DFT results

Within DFT-r2SCAN, He at a vacancy trap on the Rh sublattice of cubic rhodium aluminide (Pm-3m, No. 221) (He next to 8 Al and 6 Rh) (remark: not checked against measurements) is found to have an interstitial He–vacancy binding energy without zero-point correction (positive = attractive) of 3.97 eV and a vacancy trapping energy of interstitial helium with zero-point correction (positive when trapping is favorable) of 4.00 eV. He trapped at a vacancy of Nb in NbAl3 (I4/mmm) (He next to 12 Al) was studied in r2SCAN+rVV10 on rescaled r2SCAN geometries (remark: not checked against measurements), where its interstitial He–vacancy binding energy without zero-point correction (positive = attractive) equals 2.90 eV and its He–vacancy binding energy (relative to interstitial He, positive for attraction, with r2SCAN ZPE correction) equals 2.93 eV. He at a vacancy trap on the Si sublattice of cubic cobalt monosilicide (P2_13, No. 198) (He next to 7 Co and 6 Si) was studied in DFT-r2SCAN (remark: not checked against measurements), where its interstitial He–vacancy binding energy without zero-point correction (positive = attractive) equals 4.00 eV and its vacancy trapping energy of interstitial helium with zero-point correction (positive when trapping is favorable) equals 4.01 eV. He at a vacancy trap on the C sublattice of cubic tantalum carbide (Fm-3m, No. 225) (He next to 3 Ta and 3 C) was studied in r2SCAN+rVV10 on rescaled r2SCAN geometries (remark: not checked against measurements), where its interstitial He–vacancy binding energy without zero-point correction (positive = attractive) equals 2.04 eV and its He–vacancy binding energy (relative to interstitial He, positive for attraction, with r2SCAN ZPE correction) equals 2.10 eV. He at a vacancy trap site in cubic palladium (Fm-3m, No. 225) (He next to 12 Pd) was studied in PBEsol on rescaled r2SCAN geometries (remark: not checked against measurements; run without spin, though r2SCAN would give the crystal moments), where its interstitial He–vacancy binding energy without zero-point correction (positive = attractive) equals 2.71 eV and its He–vacancy binding energy (relative to interstitial He, positive for attraction, with r2SCAN ZPE correction) equals 2.73 eV.